DFT results

Compound  Space group  System  expt.  Method  Result
In2Al3PAs4  I-4m2  -  -  CAM-B3LYP  calculated smallest direct gap 4.314 eV
spinel GeMg$_{2}$O$_{4}$  -  -  GeMg2O4 (spinel, Fd-3m): optical gap = 5.1 eV (film, spectroscopic ellipsometry)  ωB97X  calculated smallest direct gap 10.43 eV
As$_{2}$SiSr  I$\bar{4}$2d, no. 122  -  -  HSE06  calculated smallest direct gap 1.746 eV
ordered Mg$_{0.5}$Cd$_{0.5}$Se  R3m, no. 160  -  -  DD-RSH-CAM  calculated smallest direct gap 2.728 eV
In2AlAsSb2  I-4m2  +3% biaxial strain in the (001) plane  -  LAK  calculated smallest direct gap 0.488 eV
ZnAl2SnAs4  I-42m  -  -  HSE06  calculated smallest direct gap 1.618 eV; orientationally averaged effective hole mass (harmonic average) 0.189 m₀
AgSeO3  P21/m  -  -  HSE06  calculated smallest direct gap 2.521 eV
AgCuIn2S4  I-42m  -  -  HSEsol  calculated smallest direct gap 0.998 eV
antifluorite Li2Te  Fm-3m  -1.5% biaxial strain in the (001) plane  -  rev-vdW-DF2  calculated smallest direct gap 2.898 eV
H$_{2}$ILi  Pmmn, no. 59  -  -  PBEsol+D3(BJ)  calculated smallest direct gap 4.501 eV
1T-SnSe2  P-3m1  +2% uniaxial strain along [0001]  unstrained SnSe2 (CdI2 type (C6), P-3m1): smallest direct gap = 1.62 eV (direct transition, optical absorption)  HSE06+D3(BJ)  calculated smallest direct gap 1.868 eV
ordered CaS$_{0.25}$Se$_{0.75}$  P4/mmm, no. 123  -  -  DD-RSH-CAM  calculated smallest direct gap 3.774 eV
AgCuSSiTe$_{3}$Zn  P1, no. 1  (001)-plane biaxial strain: +1.6%, cell clamped out of plane  -  HSE06  calculated smallest direct gap 1.052 eV; energy difference ΔE with respect to the unstrained lattice 4.538 meV/atom; ⟨σ$_{∥}$⟩ (tension positive) 1.684 GPa
SnGe4O9  C2  -  -  PBEsol  calculated smallest direct gap 3.353 eV
Ba3PtO4  I4/mmm  +1% biaxial strain in the (001) plane, other dimensions held  -  HSE06  calculated smallest direct gap 3.075 eV; energy difference ΔE with respect to the unstrained lattice 3.620 meV/atom; ⟨σ$_{∥}$⟩ (tension positive) 3.116 GPa
Mg3Cd3SeTe5  P3m1  -  -  PBEsol  calculated smallest direct gap 1.203 eV
4H-S$_{2}$Sn  P6$_{3}$mc, no. 186  -  S2Sn (CdI2 type (C6), P-3m1): smallest direct gap = 2.88 eV (direct transition, optical absorption)  DD-RSH-CAM  calculated smallest direct gap 2.674 eV
CdZn3Se3Te  P3m1  -  -  MN15-L  calculated smallest direct gap 1.050 eV
Cd$_{2}$RaSb$_{2}$  P$\bar{3}$m1, no. 164  at the lattice parameters of RaCd$_{2}$As$_{2}$  -  WC  calculated smallest direct gap 0.364 eV
ordered Mg$_{0.5}$Cd$_{0.5}$Te  Pmn2$_{1}$, no. 31  -  -  HISS  calculated smallest direct gap 2.661 eV
Bi$_{2}$NaRbS$_{4}$  C2, no. 5  -  -  M06-HF  calculated smallest direct gap 6.846 eV
As$_{4}$CdHgSr$_{4}$  Cm, no. 8  +0.5% biaxial strain parallel to (001)  -  HSE06  calculated smallest direct gap 0.856 eV; energy difference ΔE with respect to the unstrained lattice 0.393 meV/atom; ⟨σ$_{∥}$⟩ (tension positive) 0.430 GPa
Ga3B2P5  R3m  on the lattice of Ga3B2As5  -  HISS+SOC  calculated smallest direct gap 1.669 eV
OSY  Cmce, no. 64  -  -  r²SCAN+rVV10  calculated smallest direct gap 2.400 eV